Computed values

## Al2Cu in P-3m1, +2.4% (0001) biaxial strain, out-of-plane dimension fixed
LDA results
density of states within about 0.2 eV of the Fermi energy: 0.247 states/eV per atom
average band velocity magnitude at EF: 10.14 10⁵ m/s

## CdSSeZn in R3m, (0001) in-plane biaxial strain of -0.5%
PBEsol results
lattice strain perpendicular to the (0001) planes: 0.366 %